formula & symmetry & method & result \\
\hline
Ba2AlS4 & P21/m & r²SCAN+rVV10 & CIELAB lightness L* 58; CIELAB red-green coordinate a* 8; CIE b* 29; chroma (C*$_{ab}$) 31 \\
Ca2MgIr3Si4 & P-4m2 & DFT (r2SCAN) & bare intraband plasma frequency ħω_p 4.32 eV; smallest eigenvalue of the unscreened plasma frequency tensor 3.06 eV; lowest volume plasmon energy E$_{p}$ 17.74 eV; Q$_{LSP}$ (−ε′/ε″) at 633 nm 0.95; percentage of solar radiation absorbed by an opaque slab 35 %; visible light transmission (VLT) through a 10 nm film 41 % \\
Sr$_{4}$GeP & P4/mmm, tetragonal & DFT (r2SCAN) & ρλ figure of merit along the worst transport axis 49.0 ×10⁻¹⁶ Ω m²; spin polarization of the current 81 % \\
Sc$_{5}$Ni$_{2}$Cu & I4/mcm, tetragonal & DFT (r2SCAN) & mean Bader atomic volume of scandium 13.4 Å3; mean Bader atomic volume of nickel 25.1 Å3; mean Bader atomic volume of copper 30.3 Å3 \\
Y$_{5}$Pt$_{2}$ & C2/c, monoclinic & DFT (r2SCAN) & yttrium 4d density of states at the Fermi energy per eV per yttrium atom 1.16; platinum 5d density of states at the Fermi energy per eV per platinum atom 0.14 \\
C$_{9}$H$_{8}$BrNO$_{2}$ & P$\bar{1}$, triclinic & hybrid DFT (HSE06) & theoretical band gap 2.7 eV \\
Y$_{2}$Au$_{2}$In & P4/mbm, tetragonal & DFT (r2SCAN) & interband imaginary permittivity ε″ at 0.5 eV 51; interband imaginary permittivity ε″ at 0.75 eV 49; interband imaginary permittivity ε″ at 1 eV 39; interband imaginary permittivity ε″ at 1.25 eV 28; interband imaginary permittivity ε″ at 1.5 eV 23; interband imaginary permittivity ε″ at 2 eV 10 \\
NaBeScTe$_{3}$ & Cmcm, orthorhombic & r²SCAN+rVV10 & Sc 3d electron count per atom (filled states) 1.7; occupied Sc 3d band centre relative to the VBM -2.38 eV; Te 5s electron count per atom (filled states) 1.7; occupied Te 5s band centre relative to the VBM -10.90 eV; Te 5p electron count per atom (filled states) 4.6; occupied Te 5p band centre relative to the VBM -2.42 eV \\